L12 ScPd3 [Pm-3m]
functional: AM05
electronic DOS in a window of about ±0.2 eV centered on the Fermi energy: 0.705 states/eV per atom
mean Fermi velocity ⟨v_F⟩: 3.619 10⁵ m/s

beta-Sn, at p = 3 GPa
functional: LDA+SOC
electronic DOS in a window of about ±0.2 eV centered on the Fermi energy: 0.439 states/eV per atom
mean Fermi velocity ⟨v_F⟩: 12.91 10⁵ m/s

YRh2 [Fd-3m]
functional: r²SCAN
electronic DOS in a window of about ±0.2 eV centered on the Fermi energy: 0.537 states/eV per atom
Drude ħω_p (rms average over x, y and z): 3.701 eV
direction-averaged ρλ: 16.54 10⁻¹⁶ Ω m²

VNbCN [R3m]
functional: WC
electronic DOS in a window of about ±0.2 eV centered on the Fermi energy: 0.422 states/eV per atom
mean Fermi velocity ⟨v_F⟩: 4.670 10⁵ m/s